Computed values

## product complex of the gas-phase silylation Ir(MeCp)(chd) + SiH4 → Ir(SiH3)(chd) + MeCpH, singlet; MeCpH: 1-methylcyclopentadiene, chd: 1,3-cyclohexadiene
ωB97X-D3(BJ) results
S_rel (298 K, 1 bar, separated reactants as zero): -166.9 J/(mol K)
Hirshfeld charge of the first reactant fragment: 0.11 e